formula, space group, system, method, result
YRhB4, Cmmm, temperature: 1200, PET-MAD, average coefficient of linear thermal expansion between 300 K and 1200 K from MD simulations using a universal machine-learning potential 9.4 ×10⁻⁶ K⁻¹; thermal expansion anisotropy (max − min over the cell axes) from 300 K to 1200 K in MD with a universal interatomic potential 3.9 ×10⁻⁶ K⁻¹
GdF3, P63/m, temperature: 1200, "PET-OMat, by classical dynamics", average coefficient of linear thermal expansion between 300 K and 1200 K from MD simulations using a universal machine-learning potential 25.4 ×10⁻⁶ K⁻¹
rhombohedral Lu2STh, "R-3m, #166", temperature: 1200, PET-MAD, average coefficient of linear thermal expansion between 300 K and 1200 K from MD simulations using a universal machine-learning potential 10.6 ×10⁻⁶ K⁻¹; thermal expansion anisotropy (max − min over the cell axes) from 300 K to 1200 K in MD with a universal interatomic potential 2.1 ×10⁻⁶ K⁻¹
La2SiBr2, C2/m, temperature: 1200, PET-MAD, average coefficient of linear thermal expansion between 300 K and 1200 K from MD simulations using a universal machine-learning potential 15.5 ×10⁻⁶ K⁻¹; thermal expansion anisotropy (max − min over the cell axes) from 300 K to 1200 K in MD with a universal interatomic potential 30.7 ×10⁻⁶ K⁻¹
cubic sodium lanthanum disulfide, "Fd-3m, #227", temperature: 1200, "PET-MAD, by classical dynamics", average coefficient of linear thermal expansion between 300 K and 1200 K from MD simulations using a universal machine-learning potential 20.5 ×10⁻⁶ K⁻¹